With r²SCAN, we obtain for a Zn atom (bonded to 4 O; 2.66 Å from the defect) at interstitial H (charge -1; as a hydroxyl; nearest metals In at 2.6 Å, Zn at 2.7 Å, In at 2.7 Å, In at 2.7 Å and Zn at 2.8 Å) in non-crystalline In-Zn oxide of metal composition In:Zn = 2:1 (remark: such values missed their lab check; a learned potential made the glass; it may ionize in a larger cell; metals trap two of the electrons, and in HSE06 such forms are almost never as stable as charge +1) a ⁶⁷Zn quadrupole coupling constant (C_Q) of 31.6 MHz and an electric-field-gradient (EFG) asymmetry η of 0.67.
With LAK on r²SCAN geometries, we obtain for a Zn atom (bonded to 5 O at 2.01 to 2.17 Å) in a-InGaZnO (In:Ga:Zn = 1:1:2) (defect-free, quenched sample 1) (remark: such values missed their lab check; a learned potential made the glass; the sign means little, as η is near 1) a ⁶⁷Zn quadrupole coupling constant (C_Q) of -17.3 MHz.